crystal & case & functional & remark & orientationally averaged ε∞ \\
\hline
Te-substituted ZrO₂ with the tetragonal P42/nmc structure and an Te cation fraction of 12.5% & zero pressure, one Zr₂₈Te₄O₆₄ SQS & r2SCAN+rVV10 & not checked against measurements; the tetragonal cell is distorted, and is tetragonal only on average; the cell is held, and may deform if free & 5.28 \\
P42/nmc-phase HfO₂ whose cation sites are 12.5% Al and whose O sites are 3.12% vacant, the vacancies compensating the dopant & +2% biaxial strain relative to the polar phase's (001) plane, lowest-energy orientation for this phase, one Hf₂₈Al₄O₆₂ SQS cell & DFT-PBEsol & not checked against measurements; the tetragonal cell is distorted, and is tetragonal only on average & 4.80 \\
P42/nmc-phase ZrO₂ whose cation sites are 3.12% Ba and whose O sites are 1.56% vacant, the vacancies compensating the dopant & zero pressure, one Zr₃₁BaO₆₃ SQS & DFT-HSE06 & not checked against measurements; the tetragonal cell is distorted, and is tetragonal only on average; the cell is held, and may deform if free & 4.66 \\
P42/nmc-phase Hf₀.₅Zr₀.₅O₂ whose cation sites are 3.12% Be and whose O sites are 1.56% vacant, the vacancies compensating the dopant & 0% biaxial strain relative to the polar phase's (001) plane, lowest-energy orientation for this phase, one Zr₁₆Hf₁₅BeO₆₃ SQS cell & DFT (LDA) & not checked against measurements; the tetragonal cell is distorted, and is tetragonal only on average & 5.25 \\
tetragonal (P42/nmc) HfO2 with Y on 6.25% of the cation sites and compensating vacancies on 1.56% of the O sites & clamped to the polar phase's (111) plane at -2% biaxial strain, in its own lowest orientation, one quasi-random Hf30Y2O63 cell & DFT-r2SCAN & not checked against measurements; the tetragonal cell is distorted, and is tetragonal only on average & 4.60 \\
C-substituted ZrO₂ with the tetragonal P42/nmc structure and an C cation fraction of 6.25% & zero pressure, one Zr₃₀C₂O₆₄ SQS & DFT-r2SCAN & not checked against measurements; the tetragonal cell is distorted, and is tetragonal only on average & 4.88 \\
P42/nmc-phase Hf₀.₅Zr₀.₅O₂ whose cation sites are 12.5% Lu and whose O sites are 3.12% vacant, the vacancies compensating the dopant & zero pressure, one Hf₁₄Zr₁₄Lu₄O₆₂ SQS & DFT-r2SCAN & not checked against measurements & 4.79 \\
P42/nmc-phase HfO₂ whose cation sites are 12.5% Al and whose O sites are 3.12% vacant, the vacancies compensating the dopant & zero pressure, one Hf₂₈Al₄O₆₂ SQS & r2SCAN+rVV10 & not checked against measurements; the tetragonal cell is distorted, and is tetragonal only on average & 4.48 \\
t-phase HfO₂ (space group P42/nmc) with 3.12 cation% Al and 3.12 cation% Ta & zero pressure, one Hf₃₀AlTaO₆₄ SQS & DFT-PBEsol & not checked against measurements; the tetragonal cell is distorted, and is tetragonal only on average; the cell is held, and may deform if free & 5.05 \\
tetragonal (P42/nmc) Hf0.5Zr0.5O2 with La on 6.25% of the cation sites and compensating vacancies on 1.56% of the O sites & clamped to the polar phase's (111) plane at -2% biaxial strain, in its own lowest orientation, one quasi-random Hf15Zr15La2O63 cell & DFT-PBEsol & not checked against measurements; the tetragonal cell is distorted, and is tetragonal only on average & 5.22 \\
tetragonal P42/nmc ZrO₂ with Al substituting 12.5% of the cation sites and F substituting 6.25% of the anion sites & zero pressure, one Zr₂₈Al₄O₆₀F₄ SQS & DFT-PBEsol & not checked against measurements; the tetragonal cell is distorted, and is tetragonal only on average & 5.15 \\
P42/nmc-phase HfO₂ whose cation sites are 3.12% Ca and whose O sites are 1.56% vacant, the vacancies compensating the dopant & -2% biaxial strain relative to the polar phase's (111) plane, lowest-energy orientation for this phase, one Hf₃₁CaO₆₃ SQS cell & DFT-r2SCAN & not checked against measurements; the tetragonal cell is distorted, and is tetragonal only on average & 4.54 \\